First-principles data

DFT-r2SCAN predicts that InAs (F-43m) with Cd on 3.12% of the In sites (5.6×10²⁰ cm⁻³) (periodic array of neutral dopants, at the undoped r2SCAN+rVV10 lattice, no spin-orbit coupling) (remark: not checked against measurements) has a band velocity renormalization v/v$_{undoped}$ at the Fermi surface (corrected for Brillouin-zone folding) of 0.99, an unfolded spectral weight at the Fermi level of 95 %, a Cd character of the band at the Fermi surface of 2.3 % and a contribution of the replaced host atom to the band at the Fermi surface before doping of 0.8 %.

r²SCAN+rVV10 predicts that ZrO$_{2}$ in the monoclinic P21/c structure with 6.25% O-site vacancies, uncompensated (stress-free, Zr32O60 cell) has a lattice parameter β of the monoclinic cell of 98.9 ° and a volume per cation site of 34.84 Å^3.

DFT-r2SCAN gives an In atom (bonded to 6 O; 2.88 Å from the defect) at interstitial H (charge -1; as a hydroxyl; nearest metals Zn at 2.6 Å, Zn at 2.7 Å, Zn at 2.8 Å, In at 2.9 Å and In at 3.3 Å) in amorphous InGaZnO4 (cooled at 270 K/ps) (remark: not checked against measurements; a learned potential made the glass; metals trap two of the electrons, and in HSE06 such forms are almost never as stable as charge +1; includes a lasting rearrangement of the glass; without the cell's charged background, about 0.2 eV higher per unit of positive charge; with the core hole its sign may differ) an initial-state In 1s binding energy relative to the average for indium in the defect-free film of -0.26 eV and an initial-state ΔBE(In 1s) vs. the same atom without the defect of 0.10 eV.

one-shot HSE06 on r²SCAN+rVV10 orbitals and geometries predicts that a free-standing (110) film of 11 cation layers cut from zinc blende (F-43m) GaN (indexed on a 4.5 × 4.5 × 4.5 Å cell, bare) (remark: not checked against measurements; the k-mesh can miss a band edge) has an electron affinity E$_{vac}$ − E$_{C}$ (bulk E$_{C}$, avg. of both faces) of 3.73 eV.

DFT-r2SCAN gives Zn solute atom at an Ru lattice site, coherent TB on (111), in Ru in Fm$\bar{3}$m (remark: not checked against measurements; the reference site may not be converged) an E$_{seg}$ at the site nearest the fault plane, negative for binding of 0.129 eV and a segregation energy at the lowest-energy site near the fault (negative = bound) of -0.085 eV.

rev-vdW-DF2 gives CHCHC_ads on molybdenum (321) a q$_{Bader}$(ads) of -1.47 e, a ΔΦ$_{ads}$ at an area of 1.11 nm² per adsorbate of -0.09 eV and a highest-frequency harmonic mode of the adsorbate of 2981 cm^-1.

DFT-r2SCAN gives interstitial O at the asymmetric 52.2° grain boundary (3 -4 0)/(2 -11 10) (Σ75) in fcc Ir (site ranked 42 of 132 from the most stable by a learned potential, 0.9 solute atoms per nm²) (remark: not checked against measurements) a segregation energy relative to the most stable bulk Ir site (negative = bound) of -0.99 eV.

r²SCAN+rVV10 gives magnesium at an interstitial site (Mg$_{i}$) in 2H-WSe$_{2}$ a d$_{NN}$(Mg–Se) at q = +2 of 2.59 Å, a d$_{NN}$(Mg–Se) at q = +1 of 2.59 Å and a d$_{NN}$(Mg–Se) at q = 0 of 2.58 Å.